{"formula": "low-density amorphous InGaZnO4 (5.53 g/cm³)", "case": "O atom (bonded to 1 In, 1 Ga and 2 Zn; 2.44 Å from the defect) at an O vacancy holding two H (charge 0; as two H on metals; the missing O was bonded to 2 In, 1 Ga and 1 Zn; nearest metals Ga at 1.7 Å, Zn at 2.1 Å, In at 2.5 Å, In at 2.8 Å and Ga at 2.9 Å)", "xc": "LAK on r2SCAN geometries", "remark": "such values missed their lab check; a learned potential made the glass", "¹⁷O NMR quadrupolar coupling parameter C_Q [MHz]": -3.09}